Computed values

When Te_Si–V_Si in c-Si (charge +1, spin 1/2, about Cs symmetry, nucleus: Si with 4 Si at 2.35 to 2.36 Å, 5.9 Å from the atom with the most spin) is calculated with DFT-HSE06, the net spin on the atom (in its Voronoi cell) is 0.015 electrons, the net s spin on the atom (in its PAW sphere) is 0.001 electrons and the net p spin on the atom (in its PAW sphere) is 0.005 electrons.